Simulation summary

- AlLiS<sub>2</sub> (#122): PET-OMAD-S (machine-learned potential) shear modulus (Hill average) 21.44 GPa, Young's modulus (Hill average) 55.64 GPa, elastic constant C11 65.95 GPa, elastic constant C12 29.20 GPa, elastic constant C13 39.90 GPa, elastic constant C33 64.14 GPa
- Cu<sub>3</sub>O<sub>4</sub>Sn (#7): MACE-MPA-0 (machine-learned potential) (remark: doubtful: it relaxed to a cell whose proportions differ from the given one's by over 8%) shear modulus (Hill average) 19.44 GPa, Young's modulus (Hill average) 53.15 GPa, highest zone-centre vibration of the computed cell 533.4 cm⁻¹, energy relative to the I-42m order 22.20 meV/atom, Poisson's ratio (Hill average) 0.367, longitudinal speed of sound in a polycrystal 3.926 km/s
- Pb3SnO (Pm-3m): MACE-MPA-0 (machine-learned potential) shear modulus (Hill average) 17.32 GPa, Young's modulus (Hill average) 47.68 GPa, elastic constant C11 98.33 GPa, elastic constant C12 47.21 GPa, elastic constant C44 13.29 GPa, Poisson's ratio (Hill average) 0.376
- CuGa<sub>2</sub>Ti<sub>6</sub> (#189): MACE-MPA-0 (machine-learned potential) shear modulus (Hill average) 40.47 GPa, Young's modulus (Hill average) 108.3 GPa, elastic constant C11 171.2 GPa, elastic constant C12 93.31 GPa, elastic constant C13 93.15 GPa, elastic constant C33 119.8 GPa
- CsRbLi4As2 (Pmm2): DFT-PBEsol shear modulus (Hill average) 12.05 GPa, Young's modulus (Hill average) 30.14 GPa, Poisson's ratio (Hill average) 0.251, longitudinal speed of sound in a polycrystal 3.341 km/s, transverse speed of sound in a polycrystal 1.928 km/s
- Sn5S3SeTe (R3m): SevenNet-l3i5 (machine-learned potential) shear modulus (Hill average) 14.80 GPa, Young's modulus (Hill average) 39.00 GPa, elastic constant C11 70.56 GPa, elastic constant C12 27.50 GPa, elastic constant C13 28.03 GPa, elastic constant C33 34.51 GPa
- AuPd4 (I4/mmm): PET-MAD-S 1.6 (machine-learned potential) shear modulus (Hill average) 39.71 GPa, Young's modulus (Hill average) 110.1 GPa, elastic constant C11 216.2 GPa, elastic constant C12 114.0 GPa, elastic constant C13 149.2 GPa, elastic constant C33 190.6 GPa
- NbPtTi<sub>2</sub> (#40): MACE-MPA-0 (machine-learned potential) shear modulus (Hill average) 70.42 GPa, Young's modulus (Hill average) 188.6 GPa, Poisson's ratio (Hill average) 0.339, longitudinal speed of sound in a polycrystal 5.468 km/s, transverse speed of sound in a polycrystal 2.700 km/s, elastic Debye temperature 354.5 K
- Lu3O (P63/mcm), on the lattice of Sc3O: SevenNet-0 (machine-learned potential) shear modulus (Hill average) 30.96 GPa, Young's modulus (Hill average) 87.55 GPa, elastic constant C11 212.1 GPa, elastic constant C12 103.4 GPa, elastic constant C13 172.4 GPa, elastic constant C33 331.4 GPa
- CaAuZn2Ga (I4mm), on the lattice of SrAuZn2Ga: PET-OMat-S (machine-learned potential) shear modulus (Hill average) 15.19 GPa, Young's modulus (Hill average) 41.25 GPa, elastic constant C11 73.14 GPa, elastic constant C12 25.30 GPa, elastic constant C13 41.88 GPa, elastic constant C33 77.51 GPa
- AuIrZr<sub>2</sub> (#26): PET-OMat-S (machine-learned potential) shear modulus (Hill average) 51.03 GPa, Young's modulus (Hill average) 136.9 GPa, Poisson's ratio (Hill average) 0.342, longitudinal speed of sound in a polycrystal 4.186 km/s, transverse speed of sound in a polycrystal 2.053 km/s, elastic Debye temperature 254.6 K
- Pb<sub>3</sub>Se<sub>4</sub>Sn (#65): GFN1-xTB (tight binding) shear modulus (Hill average) 48.64 GPa, Young's modulus (Hill average) 125.4 GPa, Poisson's ratio (Hill average) 0.289, longitudinal speed of sound in a polycrystal 4.319 km/s, transverse speed of sound in a polycrystal 2.353 km/s, elastic Debye temperature 267.4 K
- beta1-F<sub>6</sub>K<sub>2</sub>Th: PET-OMat-S (machine-learned potential) shear modulus (Hill average) 19.44 GPa, Young's modulus (Hill average) 50.65 GPa, elastic constant C11 65.16 GPa, elastic constant C12 31.81 GPa, elastic constant C13 19.57 GPa, elastic constant C33 120.1 GPa
- In<sub>5</sub>PSb<sub>4</sub> (#82), at 3 gigapascals: PET-OMAD-S (machine-learned potential) shear modulus (Hill average) 20.38 GPa, Young's modulus (Hill average) 54.84 GPa, elastic constant C11 80.87 GPa, elastic constant C12 44.80 GPa, elastic constant C13 50.97 GPa, elastic constant C33 76.45 GPa
- FrKNaBi (P-3m1): DFT-r2SCAN shear modulus (Hill average) 6.95 GPa, Young's modulus (Hill average) 17.09 GPa, elastic constant C11 24.86 GPa, elastic constant C12 7.55 GPa, elastic constant C13 6.65 GPa
- Al<sub>6</sub>AsP<sub>3</sub>Sb<sub>2</sub> (#156): PET-MAD-S 1.6 (machine-learned potential) shear modulus (Hill average) 37.15 GPa, Young's modulus (Hill average) 93.88 GPa, elastic constant C11 118.3 GPa, elastic constant C12 41.23 GPa, elastic constant C13 34.32 GPa, elastic constant C33 139.9 GPa
- KVN2 (Fd-3m): DFT (LDA) shear modulus (Hill average) 28.86 GPa, Young's modulus (Hill average) 80.04 GPa, elastic constant C11 137.9 GPa, elastic constant C12 108.0 GPa, elastic constant C44 44.66 GPa
- Pt<sub>2</sub>Pu (#227): PET-OMat-S (machine-learned potential) shear modulus (Hill average) 62.37 GPa, Young's modulus (Hill average) 164.1 GPa, elastic constant C11 217.1 GPa, elastic constant C12 113.6 GPa, elastic constant C44 70.61 GPa, Poisson's ratio (Hill average) 0.315
- CuFeNi<sub>6</sub> (#123): PET-OMat-S (machine-learned potential) shear modulus (Hill average) 89.24 GPa, Young's modulus (Hill average) 230.9 GPa, elastic constant C11 256.5 GPa, elastic constant C12 150.9 GPa, elastic constant C13 152.7 GPa, elastic constant C33 255.1 GPa
- Zn2SnSiSb4 (I-4): PET-OMAD-S (machine-learned potential) shear modulus (Hill average) 25.40 GPa, Young's modulus (Hill average) 65.33 GPa, elastic constant C11 72.86 GPa, elastic constant C12 40.02 GPa, elastic constant C13 39.79 GPa, elastic constant C33 73.24 GPa
- Al<sub>5</sub>Ni<sub>3</sub> (#12): EAM (force field) shear modulus (Hill average) 56.85 GPa, Young's modulus (Hill average) 149.9 GPa, Poisson's ratio (Hill average) 0.318, longitudinal speed of sound in a polycrystal 6.510 km/s, transverse speed of sound in a polycrystal 3.362 km/s, elastic Debye temperature 478.6 K
- Bi<sub>2</sub>P<sub>2</sub>TaTi<sub>3</sub> (#156): PET-MAD-S 1.6 (machine-learned potential) shear modulus (Hill average) 68.35 GPa, Young's modulus (Hill average) 171.3 GPa, elastic constant C11 186.6 GPa, elastic constant C12 72.29 GPa, elastic constant C13 84.64 GPa, elastic constant C33 184.0 GPa
- Ba2MgAs2 (Cmc21): PET-OMat-S (machine-learned potential) shear modulus (Hill average) 20.69 GPa, Young's modulus (Hill average) 51.55 GPa, Poisson's ratio (Hill average) 0.246, longitudinal speed of sound in a polycrystal 3.712 km/s, transverse speed of sound in a polycrystal 2.155 km/s, elastic Debye temperature 220.9 K
- LaNi<sub>2</sub>Pd<sub>3</sub> (#191): MACE-MPA-0 (machine-learned potential) shear modulus (Hill average) 50.94 GPa, Young's modulus (Hill average) 133.7 GPa, elastic constant C11 170.9 GPa, elastic constant C12 85.81 GPa, elastic constant C13 85.02 GPa, elastic constant C33 226.5 GPa